{"compound": "Si(100)-(2×1)-H phase with all dimers doubly occupied as H–Si–Si–H", "system": "band of the Si-H stretch of SiH bonded to three Si (6 modes per cell) at the reacting site before the step Si-H* + Ru(EtCp)(dmpd) → Si-Ru(EtCp)* + Hdmpd (dmpd = 2,4-dimethylpentadienyl), 1.2 nm² cell", "method": "r²SCAN+rVV10", "harmonic wave number of the lowest-energy mode in the band [cm⁻¹]": 2151, "harmonic vibrational frequency of the band's highest mode [cm⁻¹]": 2163, "harmonic vibrational wavenumber for light polarised along the surface normal [cm⁻¹]": 2163, "harmonic vibrational frequency (E ∥ surface) [cm⁻¹]": 2153}
{"compound": "amorphous InGaZnO_x (In/Ga/Zn molar ratio 3/2/1)", "system": "O atom (bonded to 1 In, 1 Ga and 1 Zn; 3.40 Å from the defect) at an O vacancy holding two H (charge +2; as one H on metal and a hydroxyl; the missing O was bonded to 1 In, 1 Ga and 1 Zn; nearest metals Zn at 1.9 Å, Ga at 1.9 Å, In at 2.3 Å, Ga at 3.3 Å and In at 3.7 Å)", "method": "LAK on r²SCAN geometries", "remark": "such values missed their lab check; a learned potential made the glass", "oxygen-17 quadrupolar coupling C_Q [MHz]": 4.58}
{"compound": "the reaction CH2CHCH* → C2H2* + CH2* on Al-terminated NiAl(100)", "method": "rev-vdW-DF2", "remark": "not checked against measurements", "reaction energy for separately adsorbed reactants and products [eV]": -0.36}
{"compound": "the reaction Rh(EtCp)(chd)* → Rh(chd)* + (EtCp)* on Rh(111) precovered with 10.2 H per nm²", "system": "1.57 nm² cell, chd: 1,3-cyclohexadiene", "method": "harmonic transition-state theory on rev-vdW-DF2", "remark": "this method missed its lab check on clean surfaces' barriers; DFT didn't follow the whole path; the saddle is mainly another motion than the bond's breaking; may be too fast, as any rise to the separated fragments isn't counted", "log10(k_f/s⁻¹) at 200 °C": 7.0, "log10(k_f/s⁻¹) at 300 °C": 7.9, "log10(k_f/s⁻¹) at 400 °C": 8.5}
{"compound": "polar orthorhombic (Pca21) HfO2 with Lu on 6.25% of the cation sites and compensating vacancies on 1.56% of the O sites", "system": "clamped to the polar phase's (111) plane at 0% biaxial strain, in its own lowest orientation, one quasi-random Hf30Lu2O63 cell", "method": "HSE06 on r²SCAN+rVV10 geometries", "remark": "not checked against measurements", "film energy relative to the polar orthorhombic phase (Pca2_1) film [meV per formula unit]": 0.0}
{"compound": "Sn interstitial defect in hydrogenated a-C with 36 at.% H", "system": "charge +2, Fermi level at mid-gap, mean over cells' lowest sites", "method": "DD-PBE0 on r²SCAN geometries", "remark": "not checked against measurements; the glass is a bond-switching model", "solution energy referenced to the isolated Sn atom [eV]": 2.38}
{"compound": "monoclinic hafnium dioxide", "system": "Sn–Sn defect pair (Sn_Hf–Sn_Hf), in its lowest form at each charge", "method": "HSE06 hybrid DFT", "remark": "the supercell may bias an open shell's anisotropy; not checked against measurements", "lowest eigenvalue of the elastic dipole tensor in charge state +1, with the Fermi level at the VBM (positive for lattice expansion) [eV]": -4.0, "intermediate principal value of the force dipole tensor (elastic dipole, positive for dilation of the crystal) in the +1 charge state, E_F at the valence band top [eV]": 2.1, "largest principal value of the elastic dipole tensor in charge state +1 with the Fermi level at the VBM (positive for lattice expansion) [eV]": 6.6}
{"compound": "gaseous Pd(MeCp)(allyl)⁻", "system": "doublet, rearranged, anion of: (allyl)(methylcyclopentadienyl)palladium", "method": "ωB97X-D3(BJ)", "shortest Pd–C distance [Å]": 2.104}
{"compound": "amorphous InGaZnO_x (In/Ga/Zn molar ratio 2/1/3)", "system": "Ga atom (bonded to 4 O; 3.00 Å from the defect) at interstitial H (charge -1; as a hydroxyl; nearest metals Zn at 2.3 Å, Zn at 2.4 Å, Ga at 2.7 Å, Zn at 2.9 Å and Ga at 3.0 Å)", "method": "r2SCAN meta-GGA", "remark": "not checked against measurements; a learned potential made the glass; it may ionize in a larger cell; metals trap two of the electrons, and in HSE06 such forms are almost never as stable as charge +1; without the cell's charged background, about 0.2 eV higher per unit of positive charge; with the core hole its sign may differ", "Ga 1s BE shift (initial state only) vs. mean Ga BE of the defect-free film [eV]": 0.18, "defect-induced initial-state shift in the Ga 1s binding energy of the same atom [eV]": 0.06}
{"compound": "diamond(111), with one H on each top C atom, after replacing 13.7 H per nm² by Cl", "system": "reaction H(surface) + HCl(g) → Cl(surface) + H2(g), 0.88 nm² cell", "method": "r²SCAN+rVV10", "remark": "this method missed its lab check on metals; this coverage is unstable against its neighbours, or a lower structure was missed", "integral reaction energy at this coverage, averaged from zero coverage [eV]": 2.11, "mean ΔE_rxn from 9.1 nm⁻² up to this coverage [eV]": 3.79}
{"compound": "HfZrO4", "space_group": "Pc", "system": "S on O's site, on the O site with 2 Hf + 2 Zr neighbours at a mean 2.19 Å, net spin 1 μB at charge +5 and 0 μB at charge +4, in a metastable form at charge +5", "method": "DD-r²SCAN", "remark": "it has rearranged away from the named sites; one charge is never the lowest (negative U); an unsure charge correction; a lower structure may be missing; the host also self-traps holes; such barriers missed their lab check, and real ones can be far lower", "classical h⁺ capture barrier (CCD curve crossing, q_initial = +4) [eV]": 0.07, "E_b (Marcus), hole capture, q = +4 [eV]": 0.08}
{"compound": "As substitutional at the W site of freestanding single-layer 2H-WSe2", "method": "r²SCAN+rVV10", "remark": "not checked against measurements", "formation energy when neutral (from solid As and bcc W) [eV]": 4.44}
{"compound": "O vacancy with 2 neighboring O replaced by 2 N, near the a-Al2O3/a-SiO2 interface", "system": "0.6 Å into the amorphous Al2O3 from interface 1", "method": "TASK", "remark": "one site in one model; a metastable level in HSE06; a nearby site is lower; a lower state of another sort isn't counted; includes a wider rearrangement of the stack; the same calculation in HSE06 missed its lab check", "+2/+1 CTL referenced to the VBM of amorphous Al2O3 [eV]": 1.89}
{"compound": "corundum (aluminium oxide)", "system": "Ga–C defect pair (Ga_Al–C_O), charge 0, spin 1, about C1 symmetry, nucleus: Ga with 1 C at 1.90 Å and 5 O at 1.90 to 2.11 Å, part of the defect, 1.9 Å from the atom with the most spin", "method": "r²SCAN on HSE06 geometries", "⁶⁹Ga quadrupolar coupling constant C_Q [MHz]": -45.0, "spin density integrated over the atom's Voronoi cell [electrons]": 0.020}
{"compound": "amorphous Ga2O3", "system": "O atom (bonded to 3 Ga; 3.33 Å from the defect) at an O vacancy (charge +2; the missing O was bonded to 3 Ga; nearest metals Ga at 1.6 Å, Ga at 2.1 Å, Ga at 2.2 Å, Ga at 3.1 Å and Ga at 3.3 Å)", "method": "r2SCAN meta-GGA", "remark": "not checked against measurements; a learned potential made the glass; includes a lasting rearrangement of the glass; without the cell's charged background, about 0.2 eV higher per unit of positive charge; with the core hole its sign may differ", "O 1s BE shift (initial state only) vs. mean O BE of the defect-free film [eV]": -0.08, "defect-induced initial-state shift in the O 1s binding energy of the same atom [eV]": -0.20}
{"compound": "amorphous InGaZnO_x (In/Ga/Zn molar ratio 1/4/1)", "system": "O atom (bonded to 2 Ga and 1 Zn; 3.09 Å from the defect) at an O vacancy holding one H (charge +1; as H on metal; the missing O was bonded to 1 In, 1 Ga and 1 Zn; nearest metals Ga at 1.9 Å, In at 2.2 Å, Zn at 2.2 Å, Ga at 3.4 Å and Ga at 3.6 Å)", "method": "r2SCAN meta-GGA", "remark": "such values missed their lab check; a learned potential made the glass", "oxygen-17 quadrupolar coupling C_Q [MHz]": 6.04, "EFG asymmetry parameter η": 0.43}
{"compound": "wurtzite GaN", "space_group": "P63mc", "system": "Ca on Ga's site next to S on N's site, charge +1, spin 1/2, about Cs symmetry, nucleus: N with 3 Ga at 1.95 to 2.02 Å and 1 Ca at 2.22 Å, with the most spin", "method": "HSE06 hybrid DFT", "¹⁴N principal hyperfine coupling constant (smallest in magnitude) [MHz]": -6.60, "¹⁴N HFC principal value A_ii (second largest in magnitude) [MHz]": -6.81, "principal ¹⁴N hyperfine coupling constant of largest magnitude [MHz]": 102, "core-polarization contribution to the ¹⁴N isotropic hyperfine coupling constant [MHz]": -36.8}
{"compound": "gaseous AsMe2(OtBu)", "system": "name: (tert-butoxy)dimethylarsine", "method": "binary-encounter-Bethe (BEB) theory on Hartree-Fock orbitals with an ωB97M-V threshold", "remark": "not checked against measurements", "total electron-impact ionization cross section at 70 eV [Å²]": 21.4, "total electron-impact ionization cross section at 100 eV [Å²]": 20.8, "total electron-impact ionization cross section at 200 eV [Å²]": 16.5, "total electron-impact ionization cross section at 500 eV [Å²]": 9.66, "total electron-impact ionization cross section at 1000 eV [Å²]": 5.85}
{"compound": "product adduct of the vapor-phase abstraction step CrO2Cl2 + SiH3 → CrO2Cl + SiH3Cl", "system": "doublet", "method": "PBE0-D3(BJ)//ωB97X-D3(BJ)", "remark": "not checked against measurements", "H_rel (298 K, separated reactants as zero) [kJ/mol]": -240.9}
{"compound": "the gas-phase protolysis MoCl4F + HF → MoCl3F2 + HCl", "method": "r²SCAN-D4//ωB97X-D3(BJ)", "remark": "the same calculation in ωB97M-V missed its lab check on activation energies", "enthalpic barrier at 298 K from infinitely separated reactants along the doublet reaction path [kJ/mol]": -5.1}
{"compound": "amorphous indium zinc oxide with an atomic In:Zn ratio of 5:1", "system": "O atom (bonded to 3 In; to 4 In without the defect; 3.31 Å from the defect) at interstitial H (charge -1; as a hydroxyl; nearest metals Zn at 2.4 Å, In at 2.6 Å, In at 2.9 Å, In at 3.0 Å and In at 3.0 Å)", "method": "r2SCAN meta-GGA", "remark": "such values missed their lab check; a learned potential made the glass; the structure isn't a minimum in HSE06; it may ionize in a larger cell; metals trap two of the electrons, and in HSE06 such forms are almost never as stable as charge +1; includes a lasting rearrangement of the glass", "oxygen-17 quadrupolar coupling C_Q [MHz]": 3.84, "EFG asymmetry parameter η": 0.33}
{"compound": "indium gallium zinc oxide (InGaZnO4)", "space_group": "P2/m, no. 10", "system": "Zn–Li defect pair (Zn_Ga–Li_Zn), Ga and Zn ordered in rows, charge +1, spin 3/2, about C1 symmetry, nucleus: O with 1 Ga at 1.91 Å, 1 Li at 1.97 Å and 1 Zn at 2.03 Å, with the most spin", "method": "HSE06 hybrid DFT", "principal component of A(¹⁷O) with the smallest absolute value [MHz]": 25.0, "intermediate-magnitude principal value of the ¹⁷O hyperfine tensor [MHz]": 25.5, "largest-magnitude principal value of the ¹⁷O hyperfine tensor [MHz]": -101, "core contribution to the ¹⁷O Fermi contact term [MHz]": 35.9}
{"compound": "zinc-blende indium(III) phosphide", "space_group": "F-43m, no. 216", "system": "P–C defect pair (P_In–C_P), charge +1, C3v symmetry, local vibrational mode: the 2nd highest of 8 found about its light atoms, 2-fold degenerate", "method": "RPBE at r²SCAN's lattice", "remark": "further local modes may be missing", "harmonic mode frequency ω (64-site supercell, Brillouin zone sampled at one point) [cm⁻¹]": 450}
{"compound": "amorphous Si3N4 surface with 4.3 F/nm² and 4.3 NH/nm²", "system": "etch step F2(g) → F (on a further H) + F (on a further N), with the surface's N-H parted, which frees HF (the first reaction of F2 near the Si-N back bond of (*N)3SiF), near the site: one N that starts bonded to Si at 1.74, Si at 1.77 and Si at 1.79 Å, 1.16 nm² cell", "method": "r²SCAN+rVV10", "remark": "its edge-sharing tetrahedra may be unusually reactive; one patch of a glass that a learned potential made; one site of one small amorphous model; the surface is metastable, as it has a lower form", "zero-point vibrational energy (ZPVE) contribution to the reaction energy from isolated reactants to product [eV]": 0.06}